With HSE06 on r2SCAN geometries, we obtain for a single interstitial Ru atom in a-SiOCN:H with 11% H (charge 0, mean over cells) (remark: not checked against measurements; the glass is a bond-switching model; an electronic state is unsure; a lower path may be missing) a barrier for 10 Å migration out of its deepest site of 2.79 eV.